When AlRuCoNb2 (C2/c) is calculated with optB88-vdW (remark: doubtful: it includes the strain energy of another functional's geometry), the energy of mixing from Nb2Co2Al and Nb2Ru2Al in the Immm structure is -6.086 meV/atom.